With transition-state theory on r2SCAN+rVV10, we obtain for the reaction O-H* + Ru(PhEt)(Et-chd) → O-Ru(PhEt)(Et-chd·H)* (Ru(PhEt)(Et-chd) = (1-ethyl-1,4-cyclohexadiene)(ethylbenzene)ruthenium) at a full inhibitor layer of (dimethylamino)trimethylsilane (bound by SiMe3(NMe2) + H* → SiC3H9* + C2H7N; 2.8 per nm²), less one molecule per cell, on amorphous SiO2 with 4.1 OH per nm² (1.45 nm² cell, gas at 10 Pa) (remark: not checked against measurements; an unconfirmed saddle; one patch of a glass that a learned potential made; the product can fall back, so it assumes a further step that takes 1 s; the slab has a lower form; with estimated vibrations) a log10 of the net rate per site in s⁻¹, ignoring competing reactions (150 °C) of -15.5, a log10 of the net rate per site in s⁻¹, ignoring competing reactions (250 °C) of -15.7 and a log10 of the net rate per site in s⁻¹, ignoring competing reactions (350 °C) of -15.8.